Computed values

With r2SCAN+rVV10, we obtain for the reaction benzaldehyde → C7H6O* (in which its C bonds to the surface's N) on bare TiN(100) slab (cell footprint 1.16 nm²) a length of the new C-N bond in the product of 1.52 Å.